Simulation summary

compound, space group, functional, crystal density [g/cm^3], energy relative to the most stable decomposition products [meV atom⁻¹], cohesive energy of the solid [eV atom⁻¹], density of states at the Fermi energy [per eV per atom], experiment
BiSc2O2, I4/mmm, r²SCAN+rVV10, 6.50, 14, 6.16, 0.11, -
cubic Laves phase LaAl2, -, r2SCAN, 4.76, -66, 4.25, 0.62, density = 4.74 g/cm³ (X-ray density)